Relaxed structures from a DFT study of Li on Zn's site in ZnSe (F-43m)

They can include metastable forms, forms that only their symmetry keeps from distorting, and reference structures, such as a clean host or a free molecule. Many lattices were held, and may come from another functional. Learned potentials proposed many of the starting structures, and made any amorphous part.

A supercell with the defect (1 Li, 32 Se and 31 Zn atoms, charge -1), relaxed in r2SCAN:
64
Lattice="0 11.333 0 -11.333 0 0 0 0 11.333" pbc="T T T"
Zn -8.5 2.826 0
Zn -2.843 2.823 0.01
Zn -0.002 5.664 0.002
Zn -8.496 8.503 0.002
Zn -2.84 8.5 -0.001
Zn -5.668 11.331 0.004
Se -9.929 1.42 1.407
Se -4.252 1.415 1.43
Se -1.417 4.249 1.417
Se -7.088 4.261 1.405
Se -9.915 7.084 1.414
Se -4.246 7.071 1.406
Se -7.084 9.915 1.422
Se -1.405 9.912 1.405
Zn -8.495 0.03 2.846
Zn -5.709 2.821 2.848
Zn -0.009 2.824 2.842
Zn -8.5 5.667 2.84
Zn -2.841 5.659 2.841
Zn -5.636 8.505 2.846
Zn 0 8.5 2.84
Zn -2.847 11.289 2.848
Se -7.107 1.432 4.235
Se -9.929 4.26 4.246
Se -7.084 7.087 4.248
Se -1.406 7.072 4.246
Se -9.913 9.916 4.249
Se -4.236 9.893 4.236
Se -1.426 1.415 4.252
Se -4.25 4.243 4.251
Li -5.644 0.024 5.644
Zn -8.495 2.821 5.637
Zn -2.846 8.505 5.637
Zn -2.848 2.82 5.709
Zn -11.332 5.668 5.671
Zn -5.669 5.664 5.669
Zn -8.48 8.52 5.703
Zn -0.003 11.331 5.669
Se -9.913 1.418 7.084
Se -4.235 1.432 7.106
Se -7.084 4.245 7.084
Se -1.405 4.262 7.087
Se -9.916 7.082 7.082
Se -4.249 7.086 7.084
Se -7.076 9.923 7.076
Se -1.421 9.916 7.084
Zn -2.846 0.03 8.495
Zn -5.637 2.821 8.495
Zn 0 2.826 8.499
Zn -8.497 5.664 8.497
Zn -2.84 5.666 8.499
Zn -5.703 8.519 8.48
Zn -0.002 8.502 8.496
Zn -8.48 11.295 8.48
Se -7.084 1.417 9.913
Se -1.407 1.42 9.929
Se -9.915 4.252 9.915
Se -4.246 4.259 9.929
Se -7.082 7.082 9.917
Se -1.414 7.084 9.915
Se -9.917 9.917 9.917
Se -4.249 9.916 9.913
Zn -5.671 5.667 11.332
Zn 0.001 11.328 11.331

A supercell with the defect (1 Li, 32 Se and 31 Zn atoms, charge -1), relaxed in HSE06:
64
Lattice="0 11.333 0 -11.333 0 0 0 0 11.333" pbc="T T T"
Zn -5.667 0 0.003
Zn -8.497 2.829 0
Zn -2.843 2.823 0.011
Zn -0.002 5.665 0.002
Zn -8.495 8.504 0.001
Zn -2.838 8.503 -0.001
Se -9.925 1.421 1.409
Se -4.252 1.415 1.431
Se -1.417 4.25 1.417
Se -7.083 4.26 1.407
Se -9.915 7.085 1.414
Se -4.245 7.075 1.408
Se -7.083 9.917 1.421
Se -1.407 9.916 1.407
Zn -8.489 0.031 2.849
Zn -0.011 2.823 2.843
Zn -8.497 5.667 2.839
Zn -2.843 5.658 2.842
Zn -5.636 8.51 2.849
Zn 0.001 8.502 2.838
Zn -5.709 2.814 2.855
Zn -2.855 11.289 2.855
Se -7.095 1.417 4.249
Se -9.925 4.256 4.245
Se -7.083 7.087 4.248
Se -1.408 7.074 4.245
Se -9.912 9.917 4.248
Se -4.25 9.902 4.25
Se -1.43 1.414 4.252
Se -4.252 4.24 4.252
Zn -8.489 2.817 5.636
Zn -2.849 8.51 5.636
Li -5.657 0.009 5.657
Zn -0.003 -0.001 5.667
Zn -2.854 2.814 5.709
Zn -11.33 5.668 5.668
Zn -5.668 5.665 5.668
Zn -8.477 8.523 5.7
Se -9.912 1.418 7.083
Se -4.249 1.418 7.095
Se -7.083 4.245 7.083
Se -1.406 4.26 7.084
Se -9.916 7.083 7.081
Se -4.248 7.087 7.083
Se -7.073 9.926 7.073
Se -1.421 9.916 7.083
Zn -2.85 0.031 8.488
Zn -5.636 2.817 8.488
Zn 0.001 2.827 8.498
Zn -8.496 5.665 8.495
Zn -2.838 5.666 8.497
Zn -5.7 8.523 8.477
Zn -0.001 8.504 8.495
Zn -8.477 11.3 8.477
Se -7.083 1.418 9.913
Se -1.41 1.421 9.925
Se -9.915 4.252 9.915
Se -4.245 4.256 9.925
Se -7.081 7.083 9.916
Se -1.415 7.085 9.915
Se -9.916 9.918 9.916
Se -4.249 9.917 9.913
Zn -5.668 5.669 11.33
Zn -11.331 11.331 11.331

A supercell with the defect (1 Li, 32 Se and 31 Zn atoms, charge -1), relaxed in PBEsol:
64
Lattice="0 11.333 0 -11.333 0 0 0 0 11.333" pbc="T T T"
Zn -8.498 2.827 0
Zn -2.845 2.821 0.013
Zn -0.003 5.663 0.003
Zn -8.496 8.504 0.002
Zn -2.84 8.501 0
Zn -5.669 11.33 0.005
Se -9.928 1.421 1.407
Se -4.253 1.414 1.433
Se -1.418 4.249 1.418
Se -7.085 4.264 1.402
Se -9.915 7.085 1.415
Se -4.245 7.071 1.406
Se -7.083 9.916 1.424
Se -1.403 9.914 1.403
Zn -8.498 0.03 2.845
Zn -5.712 2.82 2.847
Zn -0.013 2.821 2.846
Zn -8.498 5.667 2.839
Zn -2.845 5.654 2.846
Zn -5.637 8.501 2.844
Zn 0 8.501 2.84
Zn -2.847 11.287 2.848
Se -7.11 1.431 4.235
Se -9.928 4.26 4.245
Se -7.083 7.087 4.249
Se -1.406 7.071 4.246
Se -9.912 9.917 4.25
Se -4.235 9.888 4.235
Se -1.432 1.413 4.255
Se -4.255 4.236 4.255
Li -5.639 0.027 5.638
Zn -8.498 2.822 5.636
Zn -2.844 8.501 5.637
Zn -2.848 2.82 5.712
Zn -11.329 5.67 5.671
Zn -5.671 5.662 5.671
Zn -8.478 8.521 5.703
Zn -0.005 11.33 5.67
Se -9.912 1.417 7.083
Se -4.236 1.431 7.109
Se -7.084 4.242 7.084
Se -1.403 4.263 7.085
Se -9.915 7.084 7.082
Se -4.249 7.087 7.083
Se -7.071 9.928 7.071
Se -1.425 9.916 7.084
Zn -2.845 0.03 8.498
Zn -5.636 2.821 8.498
Zn 0 2.827 8.499
Zn -8.496 5.664 8.496
Zn -2.84 5.667 8.498
Zn -5.703 8.522 8.478
Zn -0.002 8.503 8.496
Zn -8.478 11.296 8.478
Se -7.083 1.417 9.912
Se -1.407 1.421 9.928
Se -9.915 4.252 9.915
Se -4.245 4.259 9.928
Se -7.082 7.084 9.915
Se -1.415 7.085 9.915
Se -9.915 9.918 9.915
Se -4.249 9.917 9.913
Zn -5.67 5.67 11.328
Zn -11.329 11.329 11.329

A supercell with the defect (1 Li, 32 Se and 31 Zn atoms, charge -1), relaxed in RPBE:
64
Lattice="0 11.333 0 -11.333 0 0 0 0 11.333" pbc="T T T"
Zn -8.496 2.829 0
Zn -2.845 2.821 0.014
Zn -0.003 5.664 0.003
Zn -8.495 8.505 0.002
Zn -2.838 8.504 0
Zn -5.669 11.331 0.007
Se -9.924 1.422 1.41
Se -4.253 1.413 1.434
Se -1.418 4.249 1.418
Se -7.081 4.261 1.406
Se -9.915 7.085 1.415
Se -4.245 7.075 1.409
Se -7.084 9.916 1.427
Se -1.405 9.918 1.406
Zn -0.013 2.82 2.846
Zn -8.497 5.667 2.839
Zn -2.846 5.654 2.846
Zn 0.001 8.503 2.839
Zn -8.491 0.032 2.853
Zn -5.715 2.81 2.857
Zn -5.635 8.508 2.851
Zn -2.856 11.284 2.858
Se -9.923 4.255 4.244
Se -1.41 7.075 4.244
Se -9.912 9.917 4.25
Se -7.086 1.404 4.262
Se -1.433 1.413 4.254
Se -4.254 4.233 4.254
Se -7.083 7.087 4.25
Se -4.262 9.911 4.261
Li -5.64 0.024 5.64
Zn -8.49 2.813 5.635
Zn -2.853 8.507 5.634
Zn -2.856 2.811 5.716
Zn -11.327 5.671 5.667
Zn -5.67 5.66 5.67
Zn -8.47 8.53 5.705
Zn -0.006 11.329 5.67
Se -7.048 9.951 7.048
Se -9.912 1.416 7.083
Se -4.262 1.405 7.086
Se -7.085 4.239 7.085
Se -1.405 4.261 7.082
Se -9.913 7.088 7.08
Se -4.25 7.087 7.083
Se -1.43 9.916 7.084
Zn -2.854 0.033 8.491
Zn -5.635 2.814 8.49
Zn 0.001 2.828 8.497
Zn -8.495 5.665 8.495
Zn -2.839 5.667 8.497
Zn -5.705 8.53 8.471
Zn -0.004 8.505 8.494
Zn -8.47 11.295 8.471
Se -7.083 1.417 9.913
Se -1.41 1.422 9.924
Se -9.915 4.253 9.915
Se -4.244 4.255 9.924
Se -7.08 7.087 9.912
Se -1.415 7.085 9.915
Se -9.913 9.919 9.912
Se -4.25 9.917 9.912
Zn -11.328 -0.001 11.328
Zn -5.667 5.671 11.327
